Simulation summary

Crystal & Method & Remark & Energy of substitutional Cl relative to the lowest-energy Cl configuration there [eV] & Relative energy of the substitutional Cl–vacancy pair on Cu sites, referenced to the most stable Cl state there [eV] & Energy penalty for Cl as an interstitial or interstitialcy relative to its most stable state there [eV] \\
\hline
Cl diffusion along the Σ11 (332)[1-10] symmetric tilt grain boundary in fcc Cu & r2SCAN meta-GGA & this method missed its lab check & 0.00 & 0.16 & 0.60 \\